Simulation summary

With PET-OMat-S (machine-learned potential), we obtain for the (110) surface of ScTaRuFe (F-43m) (8.7 Å film) a surface energy of 2.09 J/m2.
With HSE06, we obtain for the (110) face of Ag$_2$SrTe$_2$ (No. 15) (9.7 Å film) a valence band maximum below the vacuum level of 5.01 eV.
With MACE-MPA-0 (machine-learned potential), we obtain for Ba$_2$O$_5$Y$_2$ (No. 12) a formation energy from the elements of -3.18 eV per atom.
Calculations on the (110) face of MgNbPt$_2$ (No. 123) (10.1 Å film) with HSE06 (remark: doubtful: it includes the strain energy of another functional's geometry) yield a surface energy of 2.11 J/m2.
With PBEsol, we obtain for the (110) face of ordered Hg$_{0.5}$Zn$_{0.5}$Te (No. 122) (6.7 Å film) a valence band maximum below the vacuum level of 5.07 eV.
Calculations on In3Ga6As8Te (Cm) (middle pair) with HSE06 (remark: doubtful: it includes the strain energy of another functional's geometry) yield a pair binding energy (negative = bound) of 0.122 eV.
With PBEsol, we obtain for the (11$\bar{2}$0) face of As$_2$AuCs$_5$ (No. 166) (6.1 Å film) (remark: doubtful: the gap is so narrow that the bands may be crossed or inverted) a computed smallest valence-to-conduction band gap at the same k-point of 0.129 eV.
With PET-OMat-S (machine-learned potential), we obtain for half-Heusler IrMnSn an aggregate compressional wave velocity V$_P$ of 3.697 km s⁻¹, a S-wave velocity of the polycrystalline material of 1.421 km s⁻¹ and a Debye characteristic temperature from elastic data of 178.8 K.